Simulation summary

[DFT-PBEsol] Y5N [C2/m]: density of states within about 0.4 eV of the Fermi level = 1.076 states/eV per atom
[DFT-PBEsol] hexagonal MoCu2 [P6/mmm]: lowest optical phonon at the zone centre (negative if imaginary) = 82.02 cm⁻¹, resistivity from phonons at 300 K (in the basal plane) = 25.80 μΩ cm, resistivity from phonons at 300 K (along c) = 19.90 μΩ cm, electron-phonon coupling constant λ = 0.559, electrons' mean free path at 300 K = 4.273 nm